{"formula": "cesium tetrafluoroarsenate(III)", "sg": "C2", "xc": "PET-MAD-S 1.6 (machine-learned potential)", "remark": "without LO-TO splitting", "highest phonon wavenumber at q = 0 (without LO–TO splitting) [cm⁻¹]": 621}